ωB97M-V//ωB97X-D3(BJ) predicts that the product complex of the gas-phase ligand exchange WH2Cp2 + TiCl4 → WHCp2Cl + TiHCl3 (singlet) (remark: not checked against measurements) has a relative enthalpy at 298 K (vs. separated reactants) of 15.4 kJ mol⁻¹.